| formula | space group | theory | result |
|---|---|---|---|
| GaNi₄Ca₂P₃ | P4̄m2, No. 115 | r2SCAN meta-GGA | mean Ca Bader volume 12.1 Å^3; mean Ni Bader volume 13.1 Å^3; mean Ga Bader volume 14.2 Å^3; mean P Bader volume 18.3 Å^3 |
| CrTi₃P₆O₂₄ | R3, No. 146 | r2SCAN meta-GGA | G-modulus 40.3 GPa; Young's modulus 97.3 GPa; Poisson's ratio 0.21; theoretical density 2.87 g/cm3; inverse volume compressibility 54.5 GPa; universal anisotropy index A^U 1.1 |
| CuNa₄KO₂Se | P4/mmm, No. 123 | HSE06 hybrid DFT | calculated minimum direct band gap 2.92 eV; calculated band gap in the presence of spin-orbit coupling 2.76 eV |
| MgCs₂I₂Br₂ | I4/mmm, No. 139 | r²SCAN+rVV10 | Bader partial charge averaged over Cs sites 0.85 e; Bader partial charge averaged over Mg sites 1.70 e; Bader partial charge averaged over I sites -0.83 e; Bader partial charge averaged over Br sites -0.86 e |
| K₂Zn(H₂P₂O₇)₂·2H₂O | P1̄, No. 2 | r2SCAN meta-GGA | effective mass of holes at 5° to the b-axis 5.4 m₀; effective mass of holes at 15° to the c-axis 7.6 m₀ |
| Ag4SbSe5 | I4/m | r2SCAN meta-GGA | DOS(EF) 0.49 per eV per atom |
| CaAuSe₂O₆ | C2/c, No. 15 | r2SCAN meta-GGA | electron density-of-states effective mass 14 m₀; effective DOS Nc (T = 300 K) 1.3e+21 cm^-3; energy distance to the next-lowest conduction band with the same spin orientation 0.00 eV; DOS effective mass m*_DOS (holes) 19 m₀; VB effective density of states at 300 K 2.1e+21 cm^-3; spacing between the uppermost valence band and the next one of like spin 0.00 eV |
| Pt₆Ni₅Ta | Cmmm, No. 65 | r2SCAN meta-GGA | Ta 5d orbital occupancy per atom 3.9; occupied Ta 5d band centre relative to EF -4.01 eV; Ni 3d orbital occupancy per atom 8.8; occupied Ni 3d band centre relative to EF -1.94 eV; Pt 5d orbital occupancy per atom 9.0; occupied Pt 5d band centre relative to EF -3.95 eV |
| Zn₃Cu₆Sr₂ | R3̄c, No. 167 | r2SCAN meta-GGA | Bader partial charge averaged over Sr sites 1.34 e; Bader partial charge averaged over Cu sites -0.42 e; Bader partial charge averaged over Zn sites -0.06 e |
| W₂Ti₃O₁₂ | Pbcn, No. 60 | r2SCAN meta-GGA | distance between the nearest titanium and oxygen atoms 1.76 Å; distance between the nearest tungsten and oxygen atoms 1.86 Å |
| monoclinic LuOF | - | r2SCAN meta-GGA | F 2p orbital occupancy per atom 5.6; band center ε_2p − E_VBM of occupied F states -4.21 eV |
| Rh₃Zr₅ | P6₃/mcm, No. 193 | r2SCAN meta-GGA | worst-axis resistivity scaling figure of merit ρ0 × λ 26.3 ×10⁻¹⁶ Ω m² |
| TiYAs | P4/nmm, No. 129 | r2SCAN meta-GGA | Curie temperature 170 K; mean-field estimate of the ordering temperature 255 K; TCW 245 K; total magnon bandwidth W_mag 424 meV |
| Ag₂CuSc₈ | C2/m, No. 12 | r2SCAN meta-GGA | Bader partial charge averaged over Sc sites 1.15 e; Bader partial charge averaged over Cu sites -3.18 e; Bader partial charge averaged over Ag sites -3.03 e |
| Ba5Al2Ge7 | C2/m | r2SCAN meta-GGA | E_f -0.63 eV per atom |
| PdZn₂K₃F₉ | P3̄m1, No. 164 | r²SCAN shifted to the HSE06 gap | refractive index n (λ → ∞) 1.54; ε∞ 2.38; real part of the complex refractive index at 589 nm 1.56; static electronic birefringence 0.013; Δn at 589 nm 0.020; Abbe value 35 |
| Li2MgTeSe4 | Imma | HSE06 hybrid DFT | calculated minimum direct band gap 1.39 eV; calculated band gap in the presence of spin-orbit coupling 0.62 eV; calculated spin-orbit-corrected direct band-gap energy 1.24 eV |
| Y2Ru2Zn15 | R-3m | r2SCAN meta-GGA | Y 4d orbital occupancy per atom 2.8; occupied Y 4d band centre relative to EF -2.11 eV; Ru 4d orbital occupancy per atom 7.8; occupied Ru 4d band centre relative to EF -2.10 eV; Zn 3d orbital occupancy per atom 10; occupied Zn 3d band centre relative to EF -7.66 eV |
| Al₇Ba₂Ge | P4̄m2, No. 115 | r2SCAN meta-GGA | mean Ba Bader volume 26.7 Å^3; mean Al Bader volume 22.0 Å^3; mean Ge Bader volume 29.3 Å^3 |
| SrYPt4 | F-43m | r2SCAN meta-GGA | PDOS(EF) of strontium 4d orbitals per eV per atom of Sr 0.40; PDOS(EF) of yttrium 4d orbitals per eV per atom of Y 0.67; PDOS(EF) of platinum 5d orbitals per eV per atom of Pt 0.54 |
| BiMn2ScO6 | R3 | HSE06 hybrid DFT | maximum absolute local magnetic moment on Mn (atomic-sphere integration) 4.07 μB |
| Al₂Zr₄S | C2/m, No. 12 | r2SCAN meta-GGA | real part of the relative permittivity at 633 nm 2.3; imaginary part of the dielectric function at 633 nm 19 |
| NiAgP₄O₁₂ | C2/c, No. 15 | r²SCAN+U | average volume per atom 12.4 A^3/atom |
| C24H16FeN10Se2 | P-1 | r²SCAN+rVV10 | mean Fe Bader volume 8.1 Å^3; mean C Bader volume 10.3 Å^3; mean N Bader volume 12.5 Å^3; mean H Bader volume 6.3 Å^3; mean Se Bader volume 40.4 Å^3 |